We ran HSEsol on BeTe [No. 216] (under biaxial strain of +0.8% in the (001) plane) and found that its calculated smallest direct gap is 4.410 eV. As measured, unstrained BeTe (F-43m) has a smallest direct gap of 4.2 eV.
When AlBAs₂ [No. 115] (at 2 gigapascals) is calculated with GW (G₀W₀@PBE), the calculated smallest direct gap is 1.279 eV.